Calculated properties

[PBEsol] tetragonal YbNiPH in P4/nmm: smallest principal value of the phonon-limited resistivity tensor at 300 K = 17.21 μΩ-cm, resistivity anisotropy ρ_max/ρ_min = 1.76, phonon-limited electrical resistivity at 77 K from the Ziman formula = 2.71 μΩ-cm, phonon-limited temperature coefficient of resistivity α (300 K) = 0.39 % per K, Drude scattering time τ at 300 K = 16.7 fs, unscreened plasma energy ħω_p calculated with the PBEsol functional = 3.81 eV
[PBEsol] trigonal ZnTi3N2 in P-3m1: smallest principal value of the phonon-limited resistivity tensor at 300 K = 35.81 μΩ-cm, resistivity anisotropy ρ_max/ρ_min = 1.05, phonon-limited electrical resistivity at 77 K from the Ziman formula = 3.36 μΩ-cm, phonon-limited temperature coefficient of resistivity α (300 K) = 0.44 % per K, Drude scattering time τ at 300 K = 13.8 fs, unscreened plasma energy ħω_p calculated with the PBEsol functional = 3.10 eV
[r2SCAN] Ta2WCN2 in Amm2: smallest principal value of the phonon-limited resistivity tensor at 300 K = 13.42 μΩ-cm, resistivity anisotropy ρ_max/ρ_min = 1.19, r2SCAN electron-phonon resistivity at 77 K in the Ziman approximation = 1.74 μΩ-cm, r2SCAN relative temperature coefficient of the electron-phonon resistivity, d(ln ρ)/dT, at 300 K = 0.418 % per K, electron transport lifetime τ_tr at 300 K (Drude model, r2SCAN) = 28.4 fs, unscreened plasma frequency ω_p from the r²SCAN functional = 3.44 eV
[PBEsol] rhombohedral nickel nitride in R-3c: smallest principal value of the phonon-limited resistivity tensor at 300 K = 21.42 μΩ-cm, resistivity anisotropy ρ_max/ρ_min = 1.43, phonon-limited electrical resistivity at 77 K from the Ziman formula = 3.46 μΩ-cm, phonon-limited temperature coefficient of resistivity α (300 K) = 0.39 % per K, Drude scattering time τ at 300 K = 19.1 fs, unscreened plasma energy ħω_p calculated with the PBEsol functional = 3.09 eV